With MACE-MPA-0+D3(BJ) (machine-learned potential), we obtain for GaAl4N2P3 (I-4m2) a shear modulus (Hill average) of 40.46 GPa, a Young's modulus (Hill average) of 108.6 GPa, an elastic constant C11 of 153.5 GPa, an elastic constant C12 of 72.31 GPa, an elastic constant C13 of 110.6 GPa and an elastic constant C33 of 153.6 GPa.
With LDA, we obtain for a tin substitutional on antimony (Sn$_{\mathrm{Sb}}$) in rhombohedral ordered ScAs$_{0.5}$Sb$_{0.5}$ (#166) (1/7 substitution) a density of states within about 0.4 eV of the Fermi level of 0.287 states/eV per atom.